La3Y2ScO9 in Cm / GGA-PBEsol / lattice constant a: 19.27 Å / lattice constant b: 3.806 Å / unit-cell parameter c: 5.924 Å
TaSi7C8 in R3m / r²SCAN / lattice constant a: 3.111 Å / unit-cell parameter c: 61.95 Å